formula	space group	theory	remark	enthalpy of formation [eV per atom]
Ga2TeS	C2/m	PET-OMat-S+D3(BJ) (machine-learned potential)	-	-0.48
NiPdCu8In2	Immm	PBEsol	-	-0.03
Ba2Cu2MnO2Se2	I4/mmm	PBEsol	-	-1.43
As2Ga2MgO7	R32	LDA	doubtful: it includes the strain energy of another functional's geometry	-1.97